Computed values

1. GdTlCs2Te4 in I-42m: r2SCAN+rVV10 heat of formation -1.08 eV/atom
2. CsFeSe2 in Immm: r2SCAN+rVV10 heat of formation -0.97 eV/atom
3. InZn2NaTe4 in R-3m: r2SCAN meta-GGA heat of formation -0.61 eV/atom
4. Al3Rh4Ti in I4/mmm: r2SCAN meta-GGA heat of formation -1.11 eV/atom
5. InRh2Y2 in P4/mbm: r2SCAN meta-GGA heat of formation -0.81 eV/atom
6. SnCs2I2Br4 in P42/mnm: r2SCAN+rVV10 heat of formation -1.32 eV/atom
7. LuBrF2 in Cmcm: HSE06+D3 heat of formation -3.40 eV/atom
8. BaAuO2Br in Ama2: r2SCAN+rVV10 heat of formation -1.37 eV/atom
9. NiBa2H6 in Cmce: r2SCAN meta-GGA heat of formation -0.51 eV/atom
10. BaHfB2O6 in R-3c: r2SCAN meta-GGA heat of formation -3.21 eV/atom
11. Sc3BSb in Pm-3m: DFT (PBE) heat of formation -0.67 eV/atom
12. Co2AgSeCl3 in R-3m: r2SCAN meta-GGA heat of formation -0.62 eV/atom